Relaxed structures from a DFT study of interstitial Ag at the perfect 60° dislocation in Si (Fd-3m)

They can include metastable forms and reference structures, such as a clean host or a free molecule. Learned potentials proposed many of the starting structures, and made any amorphous part.

The defect in the dipole's cell (AgSi576, charge -1), relaxed in r2SCAN:
577
Lattice="18.2425 -18.9558 -1.0481 21.6862 18.9558 0.6063 0 0 15.3992" pbc="T T T"
Si 23.825 -0.404 -0.191
Si 25.962 0.454 -0.194
Si 17.625 -2.761 -0.062
Si 19.838 -16.196 0.008
Si 22.117 -15.393 0.02
Si 20.051 -6.721 0.05
Si 22.263 -5.924 0.049
Si 15.475 -3.598 0.005
Si 22.105 -3.559 -0.034
Si 24.314 -2.741 -0.013
Si 15.506 -15.435 0.064
Si 15.653 -13.084 0.133
Si 22.284 -13.028 0.07
Si 24.555 -12.266 0.11
Si 17.857 -12.248 0.086
Si 17.897 -9.89 0.105
Si 24.599 -9.874 0.108
Si 20.107 -9.083 0.081
Si 13.499 -6.833 0.143
Si 26.845 -6.652 0.122
Si 15.641 -5.95 0.085
Si 29.1 -3.315 0.146
Si 11.291 -3.179 0.141
Si 13.546 -9.152 0.173
Si 26.853 -9.077 0.167
Si 29.096 -5.765 0.187
Si 11.346 -9.883 0.34
Si 10.885 -0.93 0.327
Si 31.539 -2.639 0.352
Si 9.123 -6.141 0.48
Si 38.804 -0.429 0.512
Si 32.253 -0.334 0.458
Si 34.525 0.395 0.519
Si 6.907 -6.779 0.601
Si 9.135 -3.855 0.586
Si 34.974 2.728 0.728
Si 4.973 -2.74 0.753
Si 30.813 3.84 0.892
Si 33.038 6.766 0.877
Si 5.423 -0.405 0.966
Si 7.698 0.313 1.035
Si 1.144 0.422 0.972
Si 30.821 6.127 0.997
Si 8.399 2.62 1.131
Si 28.597 9.87 1.138
Si 29.068 0.899 1.161
Si 28.657 3.152 1.318
Si 10.84 3.288 1.34
Si 10.842 5.74 1.295
Si 26.44 6.822 1.328
Si 13.086 9.054 1.315
Si 26.396 9.141 1.302
Si 24.29 13.074 1.345
Si 17.676 5.91 1.429
Si 24.298 5.94 1.387
Si 13.092 6.629 1.359
Si 19.887 6.709 1.426
Si 19.832 9.072 1.397
Si 15.339 9.855 1.372
Si 22.042 9.882 1.371
Si 15.385 12.248 1.371
Si 22.084 12.241 1.391
Si 17.655 13.016 1.41
Si 24.439 15.426 1.414
Si 15.622 2.723 1.492
Si 22.311 2.749 1.534
Si 17.83 3.545 1.51
Si 24.46 3.587 1.466
Si 17.825 15.381 1.463
Si 20.103 16.188 1.473
Si 13.972 -0.459 1.672
Si 20.54 -0.413 1.722
Si 27.195 -0.299 1.744
Si 16.111 0.386 1.66
Si 22.718 0.407 1.727
Si 18.774 -15.394 1.944
Si 18.755 -3.568 1.879
Si 25.545 -3.5 1.944
Si 14.373 -2.809 1.925
Si 20.94 -2.76 1.868
Si 16.543 -16.241 1.968
Si 18.944 -13.036 2.001
Si 21.179 -12.232 1.996
Si 21.227 -9.866 2.005
Si 16.801 -9.098 2.035
Si 23.464 -9.077 2.022
Si 16.739 -6.744 2.011
Si 23.423 -6.699 1.986
Si 18.923 -5.927 1.967
Si 25.657 -5.885 2.023
Si 12.359 -3.907 2.045
Si 27.787 -2.615 2.002
Si 14.59 -12.265 2.066
Si 14.618 -9.928 2.094
Si 27.975 -9.925 2.112
Si 30.228 -6.627 2.136
Si 12.434 -6.189 2.121
Si 32.513 -5.888 2.243
Si 10.24 -9.164 2.303
Si 32.639 -3.503 2.283
Si 34.979 -2.766 2.347
Si 31.19 0.705 2.275
Si 10.227 -6.863 2.364
Si 35.516 -0.441 2.439
Si 5.857 -5.957 2.55
Si 8.114 -2.949 2.546
Si 37.778 0.381 2.454
Si 5.925 -3.629 2.646
Si 33.978 3.607 2.67
Si 10.839 -0.898 2.773
Si 31.771 2.933 2.759
Si 34.07 5.939 2.773
Si 2.183 -0.393 2.898
Si 4.468 0.414 2.936
Si 8.56 -0.666 2.955
Si 4.958 2.748 2.993
Si 29.725 6.827 2.972
Si 29.7 9.131 3.033
Si 7.3 3.469 3.058
Si 7.424 5.859 3.092
Si 27.557 6.05 3.23
Si 9.71 6.598 3.196
Si 11.961 9.897 3.221
Si 25.306 9.94 3.221
Si 12.148 2.623 3.32
Si 27.653 3.723 3.349
Si 14.285 5.873 3.304
Si 16.519 6.688 3.342
Si 23.19 6.734 3.31
Si 16.479 9.067 3.307
Si 23.133 9.088 3.288
Si 18.716 9.857 3.322
Si 18.764 12.225 3.333
Si 25.335 12.267 3.256
Si 21.001 13.031 3.328
Si 25.564 2.801 3.405
Si 14.395 3.491 3.382
Si 21.177 3.56 3.44
Si 21.008 5.918 3.356
Si 21.174 15.391 3.388
Si 23.415 16.227 3.37
Si 12.685 0.303 3.499
Si 18.994 2.748 3.457
Si 17.221 -0.424 3.627
Si 19.385 0.401 3.618
Si 23.928 -0.391 3.674
Si 26.094 0.491 3.669
Si 22.111 -3.553 3.814
Si 17.633 -2.767 3.794
Si 24.327 -2.738 3.838
Si 19.835 -16.194 3.859
Si 15.488 -15.434 3.9
Si 22.112 -15.387 3.87
Si 22.282 -13.024 3.919
Si 17.854 -12.249 3.934
Si 20.108 -9.082 3.929
Si 20.053 -6.717 3.896
Si 15.641 -5.957 3.94
Si 22.266 -5.92 3.897
Si 15.486 -3.602 3.85
Si 11.214 -2.999 3.855
Si 15.646 -13.08 3.971
Si 24.551 -12.262 3.958
Si 17.896 -9.89 3.953
Si 24.598 -9.871 3.956
Si 26.851 -9.075 4.016
Si 13.512 -6.873 4.048
Si 26.841 -6.652 3.971
Si 29.09 -5.767 4.032
Si 29.085 -3.316 3.984
Si 13.549 -9.185 4.052
Si 11.342 -9.907 4.195
Si 31.507 -2.646 4.191
Si 32.081 -0.316 4.211
Si 9.132 -6.096 4.317
Si 34.42 0.402 4.327
Si 6.917 -6.753 4.442
Si 9.127 -3.796 4.41
Si 38.806 -0.434 4.369
Si 5 -2.741 4.62
Si 34.947 2.726 4.561
Si 33.027 6.739 4.735
Si 1.127 0.425 4.818
Si 30.818 3.781 4.766
Si 5.526 -0.417 4.857
Si 30.812 6.081 4.859
Si 7.871 0.292 4.973
Si 8.433 2.627 4.992
Si 28.6 9.893 4.981
Si 10.848 5.746 5.149
Si 26.431 6.857 5.123
Si 26.394 9.169 5.122
Si 10.855 3.296 5.198
Si 24.298 5.951 5.229
Si 13.097 6.633 5.21
Si 13.087 9.057 5.166
Si 19.833 9.071 5.249
Si 15.34 9.855 5.224
Si 22.044 9.881 5.222
Si 15.386 12.245 5.223
Si 22.087 12.242 5.244
Si 24.297 13.069 5.207
Si 15.612 2.723 5.34
Si 28.725 2.988 5.302
Si 24.451 3.598 5.315
Si 17.673 5.906 5.281
Si 19.886 6.707 5.279
Si 17.655 13.012 5.262
Si 17.824 15.375 5.313
Si 24.456 15.425 5.279
Si 20.101 16.186 5.323
Si 22.305 2.756 5.376
Si 17.827 3.539 5.361
Si 13.84 -0.504 5.495
Si 16.008 0.375 5.495
Si 22.714 0.413 5.54
Si 20.551 -0.413 5.552
Si 18.762 -3.57 5.732
Si 20.945 -2.759 5.718
Si 27.247 -0.325 5.661
Si 16.526 -16.235 5.813
Si 18.764 -15.397 5.794
Si 21.176 -12.235 5.847
Si 23.419 -6.702 5.836
Si 18.932 -5.928 5.817
Si 12.287 -3.739 5.808
Si 25.542 -3.509 5.797
Si 14.374 -2.812 5.762
Si 18.939 -13.038 5.851
Si 14.607 -12.281 5.922
Si 21.224 -9.868 5.856
Si 16.807 -9.096 5.886
Si 23.461 -9.081 5.873
Si 16.748 -6.741 5.861
Si 12.385 -6.064 5.937
Si 25.654 -5.891 5.876
Si 27.788 -2.642 5.86
Si 14.635 -9.953 5.954
Si 27.976 -9.918 5.961
Si 30.226 -6.619 5.986
Si 10.243 -9.146 6.143
Si 32.511 -5.88 6.09
Si 32.637 -3.491 6.125
Si 10.219 -6.842 6.204
Si 34.976 -2.761 6.192
Si 31.382 0.647 6.225
Si 35.466 -0.428 6.255
Si 37.75 0.388 6.289
Si 5.874 -5.953 6.405
Si 8.176 -2.949 6.42
Si 29.099 0.881 6.357
Si 5.969 -3.622 6.511
Si 34.019 3.613 6.533
Si 31.829 2.929 6.63
Si 34.085 5.942 6.628
Si 2.165 -0.389 6.727
Si 4.429 0.426 6.745
Si 4.958 2.753 6.834
Si 29.716 6.848 6.811
Si 8.761 -0.724 6.914
Si 7.301 3.484 6.899
Si 7.423 5.869 6.937
Si 29.703 9.149 6.873
Si 9.71 6.605 7.045
Si 27.584 3.889 7.119
Si 27.509 6.173 7.051
Si 23.139 9.088 7.14
Si 11.961 9.904 7.071
Si 25.324 9.914 7.081
Si 25.353 12.252 7.111
Si 12.15 2.591 7.179
Si 25.562 2.806 7.238
Si 14.392 3.48 7.235
Si 14.281 5.865 7.156
Si 21.016 5.916 7.207
Si 16.515 6.683 7.193
Si 23.2 6.735 7.161
Si 16.476 9.063 7.157
Si 18.712 9.854 7.173
Si 18.76 12.221 7.185
Si 20.996 13.028 7.179
Si 21.165 15.387 7.237
Si 23.4 16.232 7.212
Si 18.998 2.748 7.306
Si 21.183 3.556 7.292
Si 17.22 -0.419 7.442
Si 12.749 0.276 7.424
Si 19.396 0.401 7.448
Si 23.82 -0.401 7.506
Si 25.952 0.46 7.477
Si 17.625 -2.761 7.637
Si 19.838 -16.196 7.706
Si 22.117 -15.393 7.72
Si 20.052 -6.719 7.749
Si 22.264 -5.922 7.748
Si 15.476 -3.598 7.704
Si 22.109 -3.557 7.666
Si 24.318 -2.735 7.685
Si 15.502 -15.434 7.767
Si 15.652 -13.084 7.833
Si 22.285 -13.027 7.769
Si 24.554 -12.265 7.81
Si 17.856 -12.247 7.787
Si 17.898 -9.889 7.804
Si 24.599 -9.873 7.808
Si 20.108 -9.081 7.78
Si 13.499 -6.833 7.843
Si 26.844 -6.65 7.823
Si 15.641 -5.95 7.784
Si 29.096 -3.311 7.842
Si 11.292 -3.179 7.841
Si 13.545 -9.152 7.872
Si 26.852 -9.076 7.868
Si 29.093 -5.762 7.888
Si 11.346 -9.883 8.039
Si 10.885 -0.93 8.027
Si 31.532 -2.652 8.054
Si 32.237 -0.354 8.139
Si 9.123 -6.141 8.179
Si 38.802 -0.427 8.209
Si 34.507 0.393 8.224
Si 6.907 -6.78 8.3
Si 9.135 -3.855 8.286
Si 34.97 2.727 8.428
Si 4.974 -2.74 8.453
Si 30.811 3.839 8.59
Si 33.037 6.766 8.576
Si 5.424 -0.405 8.666
Si 7.7 0.314 8.735
Si 1.142 0.422 8.669
Si 30.821 6.126 8.696
Si 29.038 0.924 8.809
Si 8.4 2.621 8.831
Si 28.597 9.869 8.836
Si 28.651 3.17 9.029
Si 10.84 3.288 9.039
Si 10.842 5.741 8.994
Si 26.441 6.819 9.028
Si 13.085 9.056 9.014
Si 26.397 9.138 9.002
Si 24.291 13.073 9.045
Si 17.677 5.91 9.129
Si 24.297 5.941 9.086
Si 13.092 6.631 9.057
Si 19.888 6.709 9.125
Si 19.833 9.071 9.097
Si 15.339 9.857 9.073
Si 22.043 9.88 9.071
Si 15.383 12.249 9.072
Si 22.085 12.239 9.091
Si 17.653 13.016 9.111
Si 24.44 15.425 9.115
Si 15.622 2.723 9.192
Si 22.311 2.75 9.233
Si 17.831 3.545 9.209
Si 24.46 3.589 9.161
Si 17.822 15.382 9.163
Si 20.1 16.189 9.174
Si 13.973 -0.459 9.371
Si 20.538 -0.413 9.421
Si 27.171 -0.29 9.427
Si 16.112 0.386 9.359
Si 22.715 0.408 9.423
Si 18.777 -15.392 9.643
Si 18.756 -3.567 9.578
Si 25.544 -3.498 9.645
Si 14.373 -2.809 9.624
Si 20.941 -2.759 9.567
Si 16.549 -16.24 9.667
Si 18.946 -13.034 9.7
Si 21.181 -12.23 9.695
Si 21.228 -9.864 9.705
Si 16.802 -9.097 9.735
Si 23.464 -9.076 9.722
Si 16.739 -6.744 9.71
Si 23.424 -6.697 9.686
Si 18.924 -5.927 9.666
Si 25.658 -5.884 9.725
Si 12.359 -3.907 9.745
Si 27.788 -2.604 9.701
Si 14.59 -12.265 9.766
Si 14.618 -9.927 9.793
Si 27.975 -9.926 9.811
Si 30.225 -6.63 9.836
Si 12.434 -6.19 9.82
Si 32.509 -5.891 9.945
Si 10.24 -9.164 10.002
Si 32.638 -3.507 9.985
Si 34.977 -2.762 10.047
Si 31.197 0.716 9.964
Si 10.227 -6.863 10.064
Si 35.526 -0.441 10.131
Si 5.857 -5.958 10.249
Si 8.114 -2.948 10.246
Si 37.782 0.383 10.152
Si 5.925 -3.629 10.346
Si 33.978 3.606 10.371
Si 10.839 -0.898 10.473
Si 31.765 2.944 10.468
Si 34.069 5.939 10.472
Si 2.184 -0.393 10.595
Si 4.468 0.414 10.634
Si 8.56 -0.665 10.655
Si 4.959 2.747 10.692
Si 29.723 6.827 10.671
Si 29.699 9.131 10.732
Si 7.301 3.469 10.758
Si 7.424 5.858 10.792
Si 27.555 6.051 10.935
Si 9.71 6.597 10.896
Si 11.96 9.896 10.922
Si 25.306 9.939 10.921
Si 12.148 2.623 11.02
Si 14.285 5.873 11.003
Si 16.519 6.687 11.041
Si 23.191 6.731 11.011
Si 16.478 9.066 11.006
Si 23.134 9.085 10.989
Si 18.715 9.856 11.022
Si 18.763 12.223 11.033
Si 25.335 12.267 10.955
Si 21 13.03 11.027
Si 25.558 2.801 11.104
Si 14.395 3.491 11.081
Si 21.176 3.559 11.139
Si 27.649 3.724 11.058
Si 21.007 5.917 11.057
Si 21.174 15.389 11.087
Si 23.414 16.228 11.069
Si 12.686 0.303 11.198
Si 18.994 2.747 11.156
Si 17.222 -0.424 11.327
Si 19.386 0.401 11.318
Si 23.91 -0.395 11.373
Si 26.073 0.49 11.364
Si 15.486 -3.602 11.55
Si 22.108 -3.554 11.514
Si 17.634 -2.767 11.494
Si 24.323 -2.74 11.538
Ag 29.333 -0.301 11.51
Si 19.839 -16.194 11.557
Si 15.504 -15.421 11.599
Si 22.113 -15.386 11.568
Si 22.282 -13.024 11.618
Si 17.86 -12.243 11.633
Si 20.11 -9.079 11.628
Si 20.054 -6.716 11.595
Si 15.641 -5.957 11.64
Si 22.267 -5.92 11.597
Si 11.214 -2.999 11.555
Si 15.654 -13.071 11.67
Si 24.55 -12.264 11.657
Si 17.899 -9.886 11.653
Si 24.597 -9.874 11.655
Si 26.849 -9.08 11.715
Si 13.512 -6.873 11.747
Si 26.837 -6.662 11.673
Si 29.085 -5.788 11.738
Si 29.084 -3.317 11.687
Si 13.549 -9.184 11.752
Si 11.342 -9.907 11.895
Si 31.52 -2.645 11.897
Si 32.148 -0.312 11.923
Si 9.132 -6.096 12.017
Si 34.479 0.428 12.032
Si 6.917 -6.753 12.142
Si 9.127 -3.796 12.11
Si 38.813 -0.437 12.063
Si 4.998 -2.741 12.319
Si 34.969 2.745 12.262
Si 33.028 6.739 12.435
Si 1.129 0.428 12.513
Si 30.814 3.786 12.474
Si 5.524 -0.417 12.557
Si 30.811 6.087 12.559
Si 7.869 0.292 12.672
Si 8.432 2.627 12.691
Si 28.6 9.893 12.681
Si 10.848 5.745 12.849
Si 26.429 6.859 12.825
Si 26.393 9.171 12.823
Si 10.854 3.295 12.898
Si 24.298 5.947 12.932
Si 13.096 6.632 12.909
Si 13.087 9.054 12.865
Si 19.832 9.07 12.948
Si 15.339 9.853 12.923
Si 22.043 9.88 12.922
Si 15.386 12.243 12.923
Si 22.086 12.241 12.943
Si 24.296 13.07 12.906
Si 15.611 2.723 13.039
Si 28.725 2.986 13.011
Si 24.448 3.591 13.018
Si 17.673 5.906 12.98
Si 19.885 6.706 12.979
Si 17.654 13.01 12.96
Si 17.824 15.373 13.009
Si 24.455 15.425 12.978
Si 20.099 16.185 13.02
Si 22.302 2.755 13.077
Si 17.827 3.539 13.06
Si 13.841 -0.504 13.194
Si 16.008 0.375 13.195
Si 22.712 0.412 13.244
Si 20.549 -0.414 13.254
Si 18.761 -3.571 13.432
Si 20.944 -2.76 13.418
Si 27.244 -0.335 13.367
Si 16.531 -16.238 13.51
Si 18.768 -15.398 13.492
Si 18.94 -13.039 13.55
Si 21.177 -12.235 13.546
Si 23.417 -6.706 13.536
Si 18.932 -5.928 13.517
Si 12.287 -3.739 13.508
Si 25.532 -3.519 13.498
Si 14.375 -2.812 13.461
Si 14.611 -12.276 13.621
Si 21.224 -9.869 13.555
Si 16.808 -9.094 13.585
Si 23.46 -9.084 13.572
Si 16.748 -6.74 13.561
Si 12.386 -6.064 13.637
Si 25.652 -5.898 13.577
Si 27.779 -2.66 13.569
Si 14.636 -9.95 13.653
Si 27.977 -9.919 13.659
Si 30.23 -6.625 13.689
Si 10.243 -9.146 13.843
Si 32.514 -5.88 13.79
Si 32.645 -3.491 13.83
Si 10.219 -6.842 13.903
Si 34.985 -2.759 13.889
Si 31.414 0.657 13.933
Si 35.495 -0.431 13.96
Si 37.766 0.381 13.985
Si 5.874 -5.953 14.105
Si 8.175 -2.948 14.119
Si 29.115 0.888 14.089
Si 5.968 -3.621 14.21
Si 34.03 3.62 14.233
Si 31.84 2.942 14.332
Si 34.089 5.948 14.328
Si 2.163 -0.388 14.425
Si 4.428 0.427 14.444
Si 4.958 2.754 14.533
Si 29.716 6.85 14.513
Si 8.76 -0.723 14.613
Si 7.301 3.485 14.598
Si 7.424 5.869 14.637
Si 29.703 9.151 14.573
Si 9.71 6.605 14.745
Si 27.58 3.892 14.824
Si 27.509 6.175 14.751
Si 23.139 9.088 14.84
Si 11.965 9.902 14.77
Si 25.323 9.916 14.78
Si 25.352 12.254 14.811
Si 12.15 2.591 14.878
Si 25.563 2.802 14.944
Si 14.391 3.48 14.935
Si 14.281 5.865 14.856
Si 21.015 5.916 14.908
Si 16.515 6.683 14.892
Si 23.199 6.734 14.862
Si 16.476 9.062 14.856
Si 18.712 9.855 14.872
Si 18.76 12.221 14.883
Si 20.996 13.028 14.877
Si 21.166 15.387 14.934
Si 23.398 16.233 14.91
Si 18.997 2.747 15.006
Si 21.181 3.556 14.993
Si 17.219 -0.42 15.143
Si 12.748 0.276 15.123
Si 19.395 0.399 15.149
